Computed values

compound, space group, system, functional, remark, result
Pb4F7I, Cmcm, -, sX-LDA, -, computed widest band gap in the vicinity of the Fermi level 3.547 eV; computed gap between the highest occupied and lowest unoccupied levels 3.547 eV
VTeSe4, P-1, "sheet, 1 layer", PBEsol+DMFT, -, max. long-lived d moment (PM state) 0.174 Bohr magnetons; max. instantaneous d moment 1.796 Bohr magnetons; mass enhancement m*/m 1.096
Nb2La2O5S2, I4/mmm, "V_{S}^{0} defect, 33-atom supercell", DFT (PBEsol), -, N(E) within ~0.4 eV of E_F 0.355 states/eV per atom
V6RuPd, Pm-3, -, BEEF-vdW, -, N(E) within ~0.4 eV of E_F 1.010 states/eV per atom
TaNb2C2, R-3m, -, DFT (PBEsol), -, E_f -0.64 eV per atom
Ga4Ir2Mn, C2/m, -, DFT (PBEsol), -, magnetic moment 0.45 μB per atom
Ir4Cu, I4/m, "Au substituting for Cu, 1 in 8", hybrid DFT (HSE06), doubtful: it includes the strain energy of another functional's geometry, ΔE_sub 1.14 eV
AlInS2, I4/mcm, -, DFT (r2SCAN), -, mean atomic volume 22.8 Å³ per atom